Task: estimate the LDA result for Sr2ZrNbO6 (P4/mmm).
Answer: DOS within ~0.2 eV of EF 0.218 states/eV per atom

Task: estimate the PBE result for Sc2Li2SiGe3O12 (No. 1) (remark: doubtful).
Answer: hole effective mass (harmonic mean over directions) 2.646 mₑ

Task: estimate the LDA result for CSi3 (No. 115).
Answer: atomic volume 14.4 Å3/atom

Task: estimate the PBE+D3(BJ) result for TiSeTe (No. 156).
Answer: density 6.118 g/cm3, mean distance to the closest neighbouring atom 2.607 Å, a-axis lattice constant 3.579 Å, c lattice constant 6.227 Å and Ti-site bond length averaged over the 6 nearest neighbours 2.648 Å
Experimentally, TiSeTe (CdI2 type, P-3m1) has a density of 5.79 g/cm³ (X-ray diffraction).

Q: What does r2SCAN give for Al2Ga2N3Sb (No. 6)?
A: The DOS within ~0.2 eV of EF is 0.089 states/eV per atom.

Task: estimate the PBE result for AlGaO3 (R3c) (remark: without LO-TO splitting).
Answer: highest Γ-point phonon frequency 684 cm⁻¹

Task: estimate the LDA result for Ga2ScBP4 (No. 6).
Answer: hole effective mass (harmonic mean over directions) 0.691 mₑ

Task: estimate the PBE+D3(BJ) result for Zn2Sb2Te5 (No. 164).
Answer: atomic volume 27.2 Å3/atom

Q: What does GW (G₀W₀@PBE) give for ordered GaSe0.75S0.25 (No. 156)?
A: The calculated energy gap is 1.84 eV.

Q: What does PBE give for NbVO4 (No. 65) (+1% biaxial strain in the (100) plane)?
A: The DOS within ~0.2 eV of EF is 0.583 states/eV per atom, the near-EF spin polarization is 87.40 %, the largest local magnetic moment (spin contribution) is 1.645 μB, the E(ε) − E(0) is 2.906 meV/atom and the average in-plane stress (tensile positive) is 4.311 GPa.

Task: estimate the PBE result for AuTe2Cl (No. 63) (at 1.5 GPa) (remark: doubtful).
Answer: DOS within ~0.2 eV of EF 0.094 states/eV per atom

Task: estimate the SCAN result for CdCu2 (No. 194).
Answer: DOS within ~0.4 eV of EF 0.336 states/eV per atom